compound	case	theory	remark	result
α-cristobalite SiO2(101) with 4.9 NH2 per nm²	etch step (*O)2SiF2 + HCl(g) → (*O)SiClF2 + *OH (HCl breaking the Si-O back bond; once the site has reacted with 1 HF), 1.63 nm² cell	HSE06-D3(BJ)//r²SCAN+rVV10 with a ωB97M-V cluster correction	r2SCAN+rVV10 missed its lab check on barriers; a proton is already shared or passed in the adsorbed state; the surface is metastable, as it has a lower form	Ea (from the adsorbed state) 1.61 eV; overall energy barrier (largest rise from any state to a later one) 1.61 eV
bare Pt(111)	surface Pt atom (bonded to 9 Pt, and to N of the adsorbate; 0.2 Å above the adsorbate-free surface's top heavy atom) beside intact adsorbed SiMe3(NMe2), coverage 0.94 per nm²	r²SCAN on r²SCAN+rVV10 geometries	-	ground-state partial charge on Pt from Bader analysis 0.10 e; net Bader charge of the core-ionized platinum atom, core-hole charge included 0.12 e
diffusion of the pair of substitutional Al and a vacancy on Ti sites along the Σ5 (210)[001] symmetric tilt grain boundary in rock-salt TiN	-	RPBE	not checked against measurements	energy change on moving the defect from bulk TiN to the boundary (negative if energetically favourable) -0.58 eV
gas-phase dissociation Zr(NMe2)3(O2CH) → Zr(NMe2)2(O2CH) + NMe2	-	B2GP-PLYP-D3(BJ)//ωB97X-D3(BJ)	not checked against measurements	D_0 3.93 eV
H2O adsorbed on the Mo(110) surface precovered with 2.9 × 10^14 (CH3)3CN/cm²	lateral cell area: 1.75 nm²	RPBE//rev-vdW-DF2	the same calculation in rev-vdW-DF2 missed its lab check on clean surfaces; the clean surface's cell may differ in width	weakening of adsorption relative to the clean surface (positive if weaker) 0.37 eV
gaseous Ru(OH)2F3	-	PW6B95-D3(BJ)//ωB97X-D3(BJ)	-	energy of the quartet relative to the doublet 21.5 kJ/mol
aqueous Ti–N bond scission via acid hydrolysis with H3O⁺ in a Ti(OH)3-NHTi(OH)3 cluster representing the oxidized surface of titanium nitride	1 M etchant, +3 explicit H2O, hydrolytic cleavage	ωB97M-V/SMD//B3LYP-D4	this method missed its lab check; rough, as its top isn't a saddle; the metal has fewer neighbors than in many solids, so may react far more easily than its film; the metal may hold too few waters; ωB97M-V's barriers on metals are below measured ones; forms with a further bridge, which can be much lower, were left out	ΔG‡ at 25 °C (maximum rise in G from the reactants or any prior minimum) 30.2 kJ/mol; log10 of the pseudo-first-order Eyring rate constant per bond in s⁻¹ at 25 °C and 1 mol/L etchant 7.5
Ir(111)/wz-Ga0.67Sc0.33N(0001)/Ir(111) heterostructure under short-circuit conditions	monodomain ferroelectric 8 cation layers thick, fcc Ir strained to be commensurate with it, less abundant cation ordered into zigzag chains, sharp interfaces	r²SCAN+rVV10	not checked against measurements	Pz(mid-film structure) − Pz(layered hexagonal) at zero field 116.9 μC/cm2; electric flux density at the center of the film 118.5 μC/cm2; through-thickness strain in the middle of the film relative to bulk strained to the same in-plane lattice 0.2 %; average out-of-plane polar cation–anion displacement in the bulk 0.58 Å